VTe2 (vanadium ditelluride), isolated sheet, two stacked monolayers, same orientation, tellurium over hollow sites
functional: rev-vdW-DF2
remark: doubtful
density of states N(E) averaged over approximately EF ± 0.2 eV: 0.324 states/eV per atom
spin polarization near EF: -23.11 %

VS2, sheet, two layers, parallel, S over a deeper S
functional: PBE+D3(BJ)
lattice parameter a: 3.134 Å
average nearest-neighbor distance: 2.332 Å
vertical distance between the top and bottom atoms: 8.594 Å
vertical separation of the two layer centers: 5.634 Å